Simulation summary

[transition-state theory on r2SCAN+rVV10] pristine Co(0001), reaction [C2H5O]* + HfCl4 → Cl* + [C2H5O]HfCl3 at a full inhibitor layer of ethanol (bound by EtOH → C2H5O* + ½ H2; 5.4 per nm²), less one molecule per cell,, 1.47 nm² cell, gas at 10 Pa (remark: not checked against measurements; from a constrained structure, not a true saddle; the reference layer relaxed to a lower form; the top may be a constrained point on the way into the layer; with estimated vibrations): Arrhenius activation energy of the reaction from the adsorbed state (250 °C) = 0.29 eV, log10 of the prefactor of the reaction from the adsorbed state in s⁻¹ (250 °C) = 12.4, log10 of the rate constant of the reaction from the adsorbed state in s⁻¹ (250 °C) = 9.7, log10 of the reaction probability per collision (250 °C) = -4.4
[transition-state theory on r2SCAN+rVV10] a-HfO2 (6.7 OH/nm²), reaction OH* + OctSH → C8H17S* + H2O (OctSH = 1-octanethiol), 2.39 nm² cell, gas at 10 Pa (remark: this method missed its lab check on sticking probabilities; a lower path may exist; one patch of a glass that a learned potential made): Arrhenius activation energy of the reaction from the adsorbed state (250 °C) = 0.48 eV, log10 of the prefactor of the reaction from the adsorbed state in s⁻¹ (250 °C) = 12.2, log10 of the rate constant of the reaction from the adsorbed state in s⁻¹ (250 °C) = 7.6, log10 of the reverse rate constant in s⁻¹ (250 °C) = 11.7, log10 of the reaction probability per collision (250 °C) = -1.6
[transition-state theory on HSE06-D3(BJ)//r2SCAN+rVV10] amorphous Si3N4 surface with 4.3 NH2 nm⁻² and 4.3 NH nm⁻², reaction [C8H17O3P]H* + Ru(EtCp)2 → [C8H17O3P]Ru(EtCp)* + EtCpH (Ru(EtCp)2 = bis(ethylcyclopentadienyl)ruthenium) at a full inhibitor layer of octylphosphonic acid (bound by OctPO3H2 + NH2* → PC8H18O3* + NH3; 4.3 per nm²), 1.16 nm² cell, gas at 10 Pa (remark: not checked against measurements; from a constrained structure, not a true saddle; its edge-sharing tetrahedra may be unusually reactive; one patch of a glass that a learned potential made; the slab has a lower form; with estimated vibrations): Arrhenius activation energy of the reaction from the adsorbed state (250 °C) = 7.95 eV, log10 of the rate constant of the reaction from the adsorbed state in s⁻¹ (250 °C) = -63.6, log10 of the reaction probability per collision (250 °C) = -77.1
[transition-state theory on rev-vdW-DF2//r2SCAN+rVV10] TiN(100) (clean surface), reaction Mo(CO)6 → Mo(CO)5* + CO* at a full inhibitor layer of 2,2,6,6-tetramethyl-3,5-heptanedione (enol) (bound by Hthd → C11H19O2* + ½ H2; 1.7 per nm²), 1.78 nm² cell, gas at 10 Pa (remark: not checked against measurements; an unconfirmed saddle; its electronic state is in doubt; with estimated vibrations): Arrhenius activation energy of the reaction from the adsorbed state (250 °C) = 0.97 eV, log10 of the rate constant of the reaction from the adsorbed state in s⁻¹ (250 °C) = 1.3, log10 of the forward rate per site in s⁻¹, ignoring the reverse reaction (250 °C) = -8.2
[transition-state theory on optB88-vdW//r2SCAN+rVV10] clean c-TaN(100), distorted, reaction Ta(NMe2)5 → Ta(NMe2)4* + NMe2* (Ta(NMe2)5 = pentakis(dimethylamido)tantalum), 1.54 nm² cell, gas at 10 Pa (remark: r2SCAN+rVV10 missed its lab check on sticking probabilities; a higher saddle may lie on the way; a structure isn't fully relaxed; its electronic state is in doubt; the adsorbed molecule has a nearly broken bond; the ideal slab's distortion is peculiar to this cell; the saddle covers only part of the step; the saddle may be that of another motion): Arrhenius activation energy of the reaction from the adsorbed state (250 °C) = 0.11 eV, log10 of the rate constant of the reaction from the adsorbed state in s⁻¹ (250 °C) = 11.8
[transition-state theory on rev-vdW-DF2//r2SCAN+rVV10] Mo native oxide, modeled as a-MoO3 with 4.1 OH/nm², reaction C2H3O2* + H2O → AcOH + OH* at a full inhibitor layer of acetic acid (bound by AcOH + OH* → C2H3O2* + H2O; 4.1 per nm²), 1.46 nm² cell, gas at 10 Pa (remark: r2SCAN+rVV10 missed its lab check on layers' densities and losses; an upper limit; from a constrained structure, not a true saddle; one patch of a glass that a learned potential made; with estimated vibrations): Arrhenius activation energy of the reaction from the adsorbed state (250 °C) = 0.50 eV, log10 of the rate constant of the reaction from the adsorbed state in s⁻¹ (250 °C) = 9.0, log10 of the reaction probability per collision (250 °C) = -3.6
[transition-state theory on r2SCAN+rVV10] SiO2 (amorphous, dried, strained exposed Si, 1.4 free OH/nm²), reaction Ru(EtCp)2 → RuC14H17* + H* (Ru(EtCp)2 = bis(ethylcyclopentadienyl)ruthenium) at a full inhibitor layer of butanethiol (bound by BuSH → C4H9S* + H*; 0.7 per nm²), 1.45 nm² cell, gas at 10 Pa (remark: not checked against measurements; from a constrained structure, not a true saddle; one patch of a glass that a learned potential made; the slab has a lower form; with estimated vibrations): Arrhenius activation energy of the reaction from the adsorbed state (250 °C) = 2.04 eV, log10 of the prefactor of the reaction from the adsorbed state in s⁻¹ (250 °C) = 11.1, log10 of the rate constant of the reaction from the adsorbed state in s⁻¹ (250 °C) = -8.6, log10 of the reverse rate constant in s⁻¹ (250 °C) = 2.9, log10 of the forward rate per site in s⁻¹, ignoring the reverse reaction (250 °C) = -14.3
[transition-state theory on r2SCAN+rVV10] pristine Cu(111), reaction Ru(EtCp)(NC4H4) → C11H12NRu* + H* (by C-H scission; Ru(EtCp)(NC4H4) = (ethylcyclopentadienyl)(pyrrolyl)ruthenium) at a full inhibitor layer of butanethiol (bound by BuSH → C4H9S* + ½ H2; 6.1 per nm²), 1.48 nm² cell, gas at 10 Pa (remark: not checked against measurements; a surface atom is drawn up, over an unknown barrier; from a constrained structure, not a true saddle; with estimated vibrations): Arrhenius activation energy of the reaction from the adsorbed state (250 °C) = 4.61 eV, log10 of the prefactor of the reaction from the adsorbed state in s⁻¹ (250 °C) = 13.6, log10 of the rate constant of the reaction from the adsorbed state in s⁻¹ (250 °C) = -30.8, log10 of the reaction probability per collision (250 °C) = -46.1
[transition-state theory on rev-vdW-DF2//r2SCAN+rVV10] pristine Ru(0001), reaction C3H7O* + H2O → iPrOH + OH* at a full inhibitor layer of isopropanol (bound by iPrOH → C3H7O* + ½ H2; 3.8 per nm²), 1.57 nm² cell, gas at 10 Pa (remark: r2SCAN+rVV10 missed its lab check on layers' densities and losses; a lower path may exist; a structure isn't fully relaxed; includes a rearrangement of the surface): Arrhenius activation energy of the reaction from the adsorbed state (250 °C) = 0.63 eV, log10 of the rate constant of the reaction from the adsorbed state in s⁻¹ (250 °C) = 7.1
[transition-state theory on r2SCAN+rVV10] (110) face of silicon in which every outermost atom carries one hydrogen atom, reaction Si-H* + Hf(MeCp)2Me(OMe) → Si-Hf(MeCp)2(OMe)* + CH4 (Hf(MeCp)2Me(OMe) = methoxo(methyl)bis(methylcyclopentadienyl)hafnium), 1.25 nm² cell, gas at 10 Pa (remark: this method missed its lab check on sticking probabilities): Arrhenius activation energy of the reaction from the adsorbed state (250 °C) = 1.47 eV, log10 of the prefactor of the reaction from the adsorbed state in s⁻¹ (250 °C) = 11.8, log10 of the rate constant of the reaction from the adsorbed state in s⁻¹ (250 °C) = -2.3, log10 of the reverse rate constant in s⁻¹ (250 °C) = -2.5, log10 of the reaction probability per collision (250 °C) = -16.0
[transition-state theory on rev-vdW-DF2//r2SCAN+rVV10] a-Al2O3 (7.2 OH/nm²), reaction C8H11O2Si* + H2 → C8H12O2Si + H* at a full inhibitor layer of trimethoxy(phenyl)silane (bound by SiPh(OMe)3 + H* → SiC8H11O2* + CH4O; 1.8 per nm²), 1.11 nm² cell, gas at 10 Pa (remark: r2SCAN+rVV10 missed its lab check on layers' densities and losses; a higher saddle may lie on the way; one patch of a glass that a learned potential made; the slab has a lower form): Arrhenius activation energy of the reaction from the adsorbed state (250 °C) = 1.95 eV, log10 of the rate constant of the reaction from the adsorbed state in s⁻¹ (250 °C) = -8.2, log10 of the reaction probability per collision (250 °C) = -22.0
[transition-state theory on rev-vdW-DF2//r2SCAN+rVV10] pristine W(110), reaction MoF6 → MoF5* + F* at a full inhibitor layer of aniline (bound by aniline → C6H6N* + ½ H2; 2.7 per nm²), 1.48 nm² cell, gas at 10 Pa (remark: not checked against measurements; from a constrained structure, not a true saddle; with estimated vibrations): Arrhenius activation energy of the reaction from the adsorbed state (400 °C) = 0.38 eV, log10 of the rate constant of the reaction from the adsorbed state in s⁻¹ (400 °C) = 10.4, log10 of the reverse rate constant in s⁻¹ (400 °C) = 9.4, log10 of the forward rate per site in s⁻¹, ignoring the reverse reaction (400 °C) = 4.1